DFT results

| formula | space group | system | theory | surface energy per unit area [J m-2] |
|---|---|---|---|---|
| YAl3C3 | P63/mmc | (0001) surface, ending in half a plane of Y over C | r2SCAN | 2.40 |
| Ti3C2N | Immm | (101) surface, ending in TiC over TiN | r2SCAN | 2.55 |
| (20-1) monoclinic La3Au4Al2 surface | C2/m, No. 12 | terminated by La over Au | r2SCAN | 1.06 |
| (10-10) hexagonal Sc3IrGa3Ge2 surface | P-62m, No. 189 | terminated by Sc over Ge | r2SCAN | 1.18 |
| Zr3Co | Cmcm | (021) surface, ending in Zr over ZrCo | r2SCAN | 1.85 |
| (011) β-triboron silicide surface | - | terminated by 2 B over SiB3 | r2SCAN | 2.79 |
| MgPt5As | P4/mmm | (001) surface, ending in half a plane of As over 2 Pt | r2SCAN | 1.16 |
| (001) monoclinic La6P5F surface | C2/m, No. 12 | terminated by a half-occupied layer of P2F over 3 La | r2SCAN+rVV10 | 1.26 |